First-principles data

Q: What does r2SCANh give for NaMnRuF₆ in P4₂nm?
A: The calculated band gap is 2.17 eV.

Task: estimate the r2SCAN+U result for CrNb₂O₆ in P4₂/mnm.
Answer: calculated band gap 0.24 eV

Task: estimate the DFT (r2SCAN) result for Co₄Pt₅Sb in P4/m.
Answer: calculated band gap 0.00 eV

Task: estimate the r2SCAN+U result for Cu₂Ni₅O₈ in P4/mnc.
Answer: calculated band gap 0.84 eV

Q: What does hybrid DFT (HSE06) give for Rb₄SiCl₃ in I4̄3m?
A: The calculated band gap is 2.60 eV.

Experiment gives V8C7 (phase not stated) a band gap of 0 eV (metallic, no gap).
Task: estimate the DFT (r2SCAN) result for V8C7 in Fmmm (no spin).
Answer: calculated band gap 0.00 eV

Task: estimate the DFT (r2SCAN) result for AlRhZrO5 in Pc.
Answer: calculated band gap 1.90 eV

Q: What does DFT (r2SCAN) give for Au₂RuO₅ in Pmmm?
A: The calculated band gap is 0.00 eV.

Task: estimate the hybrid DFT (HSE06) result for LiCuTe in F-43m.
Answer: calculated band gap 2.24 eV

Task: estimate the hybrid DFT (HSE06) result for Mn(NH2)2 in P42/nmc.
Answer: calculated band gap 3.20 eV

Task: estimate the hybrid DFT (HSE06) result for Na₃AlRu₂Si₂O₁₂ in I4₁/acd.
Answer: calculated band gap 2.28 eV

Q: What does r2SCAN+rVV10 give for CoMoSe₄ in Cm?
A: The calculated band gap is 0.00 eV.

Q: What does r2SCAN+U give for CuNi2PtO5 in P21/m?
A: The calculated band gap is 0.86 eV.

Q: What does r2SCAN+rVV10 give for LaAuS in P63/mmc?
A: The calculated band gap is 0.00 eV.

Task: estimate the DFT (r2SCAN) result for Sr₂MnS₃ in Pnma.
Answer: calculated band gap 2.20 eV

Q: What does hybrid DFT (HSE06) give for Cs₂ErGaBr₆ in P2₁/c (remark: 4f levels left out)?
A: The calculated band gap is 4.04 eV.